Computed values

At the a fit to the RPA's screening (on r2SCAN's bands) level, β-bismuth tantalate shows a range-separation parameter μ of 1.36 Å⁻¹.